DFT results

r2SCAN on HSE06 geometries predicts that a defect pair of a Fe-for-Ga substitution and a S-for-N substitution (Fe<sub>Ga</sub>–S<sub>N</sub>) in wurtzite GaN [P6<sub>3</sub>mc, #186] (charge 0, spin 2, about Cs symmetry, nucleus: Ga with 4 N at 1.92 to 1.97 Å, 2.88 Å from the atom with the most spin, mean of 2 alike) (remark: the isotropic part lacks core polarization; in a test radical the isotropic part was over 25% off the all-electron value) has an isotropic hf interaction constant a of ⁶⁹Ga of 4.20 MHz and an anisotropic part (A∥ − a<sub>iso</sub>)/2 of the ⁶⁹Ga hyperfine interaction of 0.69 MHz.

PBEsol on HSE06 geometries predicts that P on Ga's site in zinc-blende GaP [F-43m] (charge +1, spin 1/2, about C3v symmetry, nucleus: Ga with 4 P at 2.34 to 2.39 Å, 6.14 Å from the atom with the most spin, mean of 3 alike) (remark: the isotropic part lacks core polarization) has an isotropic hf interaction constant a of ⁶⁹Ga of 42.5 MHz and an anisotropic part (A∥ − a<sub>iso</sub>)/2 of the ⁶⁹Ga hyperfine interaction of 2.26 MHz.

r2SCAN on HSE06 geometries gives a defect pair of a Fe-for-Ga substitution and an In-for-Ga substitution (Fe<sub>Ga</sub>–In<sub>Ga</sub>) in monoclinic Ga<sub>2</sub>O<sub>3</sub> (charge 0, spin 5/2, on the Ga site with 6 O at a mean 2.00 Å and the Ga site with 6 O at a mean 2.00 Å, about C1 symmetry, nucleus: Ga with 4 O at 1.82 to 1.85 Å, 3.35 Å from the atom with the most spin) (remark: the isotropic part lacks core polarization; in a test radical the isotropic part was over 25% off the all-electron value) an isotropic hf interaction constant a of ⁶⁹Ga of 9.18 MHz and an anisotropic part (A∥ − a<sub>iso</sub>)/2 of the ⁶⁹Ga hyperfine interaction of 0.96 MHz.

DFT-HSE06 predicts that Mg on Ga's site next to interstitial H in zinc-blende GaAs [F-43m] (charge -1, spin 1/2, about Cs symmetry, nucleus: Ga with 4 As at 2.41 to 2.47 Å, 4.86 Å from the atom with the most spin) (remark: this charge is never the stable one; not fully relaxed; the isotropic part lacks core polarization) has an isotropic hf interaction constant a of ⁶⁹Ga of 195 MHz and an anisotropic part (A∥ − a<sub>iso</sub>)/2 of the ⁶⁹Ga hyperfine interaction of 5.24 MHz.